Computed values

| Formula | Symmetry | Method | Result |
|---|---|---|---|
| ScRhCuGa | F-43m, #216 | DFT-r2SCAN | plasma frequency 5.61 eV; rms band velocity at the Fermi level 5.80 ×10⁵ m/s; ρλ 9.26 ×10⁻¹⁶ Ω m² |
| YTi₂Ir₃ | P4/mmm, #123 | DFT-r2SCAN | plasma frequency 2.42 eV; rms band velocity at the Fermi level 4.04 ×10⁵ m/s; ρλ 38.2 ×10⁻¹⁶ Ω m²; lowest plasma frequency ω_p 1.89 eV; largest principal plasma frequency 2.64 eV; ρ × λ (best axis) 34.1 ×10⁻¹⁶ Ω m² |